{"formula": "h-boron nitride", "case": "aluminum on the boron site, defect charge 0, lattice constants taken from experiment", "xc": "r2SCAN", "remark": "such values missed their lab check, which had only other elements", "boron 1s initial-state chemical shift in binding energy, referenced to the perfect lattice and averaged over the 6 atoms in the lower-valued of 2 distinct sets lying 2.7 Å from the centre of the defect [eV]": -0.34, "initial-state ΔEB(B 1s) w.r.t. perfect crystal (one atom at r = 2.7 Å from defect center, higher-valued of 2 site types at this r) [eV]": 0.81, "initial-state contribution to the B 1s XPS binding-energy shift from the pristine crystal, averaged over 2 atoms 2.8 Å from the defect centre [eV]": 0.80}